{"formula": "the aqueous cleavage of the Si-O bond of SiH3-OSiH3 (a cluster model of hydrogen silsesquioxane) by water (helped by H3PO4)", "case": "3 further explicit waters, etchant at 1 mol/L, direct path with no adduct", "xc": "LC-ωPBE-D3(BJ)/SMD//B3LYP-D4", "remark": "this method missed its lab check", "Gibbs energy of the reactant complex relative to the separated reactants (25 °C) [kJ/mol]": 28.1, "Gibbs energy of the transition state relative to the separated reactants (Si-O forms, Si-O breaks and 3 H transfers, 25 °C) [kJ/mol]": 71.3, "Gibbs energy of the product complex relative to the separated reactants (25 °C) [kJ/mol]": 33.6}
{"formula": "reaction of the Ga2O3 model cluster Ga(OH)2(H2O)-OGa(OH)2(H2O) with two molecules of HF in water that breaks the Ga–O bond", "case": "explicit solvation by 3 extra waters, 1 molar etchant in preassociated form, bond from metal to entering group formed first", "xc": "r2SCAN-D4/SMD//B3LYP-D4", "remark": "this method missed its lab check; includes the metal's uptake of water; the metal may hold too few waters; forms with a further bridge, which can be much lower, were left out", "Gibbs energy of the reactant complex relative to the separated reactants (25 °C) [kJ/mol]": -31.2, "Gibbs energy of the first transition state relative to the separated reactants (Ga-F forms, 25 °C) [kJ/mol]": -6.6, "Gibbs energy of the first intermediate relative to the separated reactants (with the bond whole and a new group other than water on the metal, 25 °C) [kJ/mol]": -49.5, "Gibbs energy of the second transition state relative to the separated reactants (Ga-F forms, 25 °C) [kJ/mol]": -20.8, "Gibbs energy of the second intermediate relative to the separated reactants (with the bond whole and a new group other than water on the metal, 25 °C) [kJ/mol]": -74.3, "Gibbs energy of the third transition state relative to the separated reactants (Ga-O breaks, 25 °C) [kJ/mol]": -33.3}
{"formula": "aqueous-phase scission of the germanium–silicon bond in GeH3-SiH3 (a molecular model for SiGe) by the F⁻ ion", "case": "extra explicit H2O: 3, etchant: 1 mol/L, pathway: direct, no adduct", "xc": "LC-ωPBE-D3(BJ)/SMD//B3LYP-D4", "remark": "this method missed its lab check", "Gibbs energy of the reactant complex relative to the separated reactants (25 °C) [kJ/mol]": 34.1, "Gibbs energy of the first intermediate relative to the separated reactants (with the bond broken and a new group on the center, 25 °C) [kJ/mol]": 180.2, "Gibbs energy of the second intermediate relative to the separated reactants (with the bond broken and a new group on the center, 25 °C) [kJ/mol]": 173.8, "Gibbs energy of the third transition state relative to the separated reactants (H transfer, 25 °C) [kJ/mol]": 177.6, "Gibbs energy of the product complex relative to the separated reactants (25 °C) [kJ/mol]": 49.6}
{"formula": "the aqueous cleavage of the Si-O bond of SiF2-O in the ring SiF2O(SiH2O)2 (a cluster model of strained SiO2) by water (helped by H3PO4)", "case": "3 further explicit waters, etchant at 1 mol/L, associative path", "xc": "r2SCAN-D4/SMD//B3LYP-D4", "remark": "this method missed its lab check", "Gibbs energy of the reactant complex relative to the separated reactants (25 °C) [kJ/mol]": 17.6, "Gibbs energy of the first transition state relative to the separated reactants (Si-O forms, 25 °C) [kJ/mol]": 47.1, "Gibbs energy of the first intermediate relative to the separated reactants (adduct, 25 °C) [kJ/mol]": 30.0, "Gibbs energy of the second intermediate relative to the separated reactants (adduct, 25 °C) [kJ/mol]": 33.9, "Gibbs energy of the product complex relative to the separated reactants (25 °C) [kJ/mol]": 3.0}
{"formula": "hydrolysis of the Si–O bond of Si(CH3)2(OH)-OSi(OH)3 (a low-k organosilicate cluster model) in aqueous solution", "case": "model with 3 extra explicit waters, reacting associatively in pure water", "xc": "PBE0-D3(BJ)/SMD//B3LYP-D4", "remark": "this method missed its lab check", "Gibbs energy of the reactant complex relative to the separated reactants (25 °C) [kJ/mol]": -1.9, "Gibbs energy of the first intermediate relative to the separated reactants (adduct, 25 °C) [kJ/mol]": 115.6, "Gibbs energy of the second intermediate relative to the separated reactants (adduct, 25 °C) [kJ/mol]": 109.4, "Gibbs energy of the third transition state relative to the separated reactants (Si-O breaks and 3 H transfers, 25 °C) [kJ/mol]": 127.1, "Gibbs energy of the product complex relative to the separated reactants (25 °C) [kJ/mol]": 12.5}
{"formula": "aqueous Ga(OH)2(H2O)-AsH2 + OH⁻ reaction (Ga–As cleavage, GaAs cluster model)", "case": "6 additional explicit water molecules, 1 M etchant, hydrolysis", "xc": "PBE0-D3(BJ)/SMD//B3LYP-D4", "remark": "this method missed its lab check; includes the metal's uptake of water; the metal may hold too few waters", "Gibbs energy of the reactant complex relative to the separated reactants (25 °C) [kJ/mol]": -57.9, "Gibbs energy of the intermediate relative to the separated reactants (with the bond broken and no new group other than water on the metal, 25 °C) [kJ/mol]": 17.0, "Gibbs energy of the second transition state relative to the separated reactants (H transfer, 25 °C) [kJ/mol]": 16.2, "Gibbs energy of the product complex relative to the separated reactants (25 °C) [kJ/mol]": -40.8}
{"formula": "aqueous cleavage of the Si-N bond of Si(NH2)3-N(SiH3)2 (a cluster model of silicon nitride) by acetic acid", "case": "with 3 extra explicit water molecules and 1 M etchant, via an associative route", "xc": "ωB97M-V/C-PCM//B3LYP-D4", "remark": "this method missed its lab check", "Gibbs energy of the reactant complex relative to the separated reactants (25 °C) [kJ/mol]": 18.4, "Gibbs energy of the first transition state relative to the separated reactants (Si-O forms, 25 °C) [kJ/mol]": 72.9, "Gibbs energy of the first intermediate relative to the separated reactants (adduct, 25 °C) [kJ/mol]": 26.4, "Gibbs energy of the second transition state relative to the separated reactants (3 H transfers, 25 °C) [kJ/mol]": 76.5, "Gibbs energy of the second intermediate relative to the separated reactants (adduct, 25 °C) [kJ/mol]": -30.5, "Gibbs energy of the third transition state relative to the separated reactants (Si-O forms, 25 °C) [kJ/mol]": 21.9}
{"formula": "attack of H3PO4(aq) that breaks the Si–N bond of Si(NH2)2(OH)-N(SiH3)2 (a cluster representing silicon nitride)", "case": "with 3 extra explicit water molecules and 1 M etchant, via an associative route", "xc": "r2SCAN-D4/SMD//B3LYP-D4", "remark": "this method missed its lab check", "Gibbs energy of the reactant complex relative to the separated reactants (25 °C) [kJ/mol]": -10.9, "Gibbs energy of the first transition state relative to the separated reactants (Si-O forms, 25 °C) [kJ/mol]": -3.3, "Gibbs energy of the first intermediate relative to the separated reactants (adduct, 25 °C) [kJ/mol]": -30.4, "Gibbs energy of the second transition state relative to the separated reactants (H transfer, 25 °C) [kJ/mol]": -3.8, "Gibbs energy of the second intermediate relative to the separated reactants (adduct, 25 °C) [kJ/mol]": -19.2, "Gibbs energy of the third transition state relative to the separated reactants (Si-N breaks, 25 °C) [kJ/mol]": -14.8}
{"formula": "aqueous-phase scission of the germanium–silicon bond in GeH(GeH3)(SiH3)-SiH3 (a molecular model for SiGe) by the F⁻ ion", "case": "extra explicit H2O: 3, etchant: 1 mol/L, pathway: direct, no adduct", "xc": "ωB97M-V/C-PCM//B3LYP-D4", "remark": "this method missed its lab check", "Gibbs energy of the reactant complex relative to the separated reactants (25 °C) [kJ/mol]": 45.8, "Gibbs energy of the first intermediate relative to the separated reactants (with the bond broken and a new group on the center, 25 °C) [kJ/mol]": 165.3, "Gibbs energy of the second intermediate relative to the separated reactants (with the bond broken and a new group on the center, 25 °C) [kJ/mol]": 165.9, "Gibbs energy of the third transition state relative to the separated reactants (H transfer, 25 °C) [kJ/mol]": 172.2, "Gibbs energy of the product complex relative to the separated reactants (25 °C) [kJ/mol]": 62.1}
{"formula": "the aqueous cleavage of the Si-Ge bond of SiH2(GeH3)-GeH3 (a cluster model of SiGe) by NH3", "case": "3 further explicit waters, etchant at 1 mol/L, direct path with no adduct", "xc": "ωB97M-V/C-PCM//B3LYP-D4", "remark": "this method missed its lab check", "Gibbs energy of the reactant complex relative to the separated reactants (25 °C) [kJ/mol]": 38.9, "Gibbs energy of the intermediate relative to the separated reactants (with the bond broken and a new group on the center, 25 °C) [kJ/mol]": 115.4, "Gibbs energy of the second transition state relative to the separated reactants (H transfer, 25 °C) [kJ/mol]": 130.8, "Gibbs energy of the product complex relative to the separated reactants (25 °C) [kJ/mol]": -1.8}
{"formula": "the aqueous cleavage of the Si-N bond of Si(NH2)(OH)2-NH2 (a cluster model of silicon nitride) by OH⁻", "case": "3 further explicit waters, etchant at 1 mol/L, associative path", "xc": "ωB97M-V/SMD//B3LYP-D4", "remark": "this method missed its lab check", "Gibbs energy of the reactant complex relative to the separated reactants (25 °C) [kJ/mol]": 2.3, "Gibbs energy of the first transition state relative to the separated reactants (Si-O forms and H transfer, 25 °C) [kJ/mol]": 48.0, "Gibbs energy of the first intermediate relative to the separated reactants (adduct, 25 °C) [kJ/mol]": 24.2, "Gibbs energy of the second transition state relative to the separated reactants (H transfer, 25 °C) [kJ/mol]": 35.9, "Gibbs energy of the second intermediate relative to the separated reactants (adduct, 25 °C) [kJ/mol]": 10.2, "Gibbs energy of the third transition state relative to the separated reactants (H transfer, 25 °C) [kJ/mol]": 17.6}
{"formula": "the aqueous cleavage of the Sn-O bond of Sn(OH)3-OSn(OH)2CH3 (a cluster model of a tin-oxo resist) by OH⁻", "case": "3 further explicit waters, etchant at 1 mol/L, hydrolysis", "xc": "PBE0-D3(BJ)/SMD//B3LYP-D4", "remark": "this method missed its lab check; includes the metal's uptake of water; the metal may hold too few waters; forms with a further bridge, which can be much lower, were left out", "Gibbs energy of the reactant complex relative to the separated reactants (25 °C) [kJ/mol]": -66.2, "Gibbs energy of the transition state relative to the separated reactants (Sn-O breaks, 25 °C) [kJ/mol]": -43.8, "Gibbs energy of the product complex relative to the separated reactants (25 °C) [kJ/mol]": -57.4}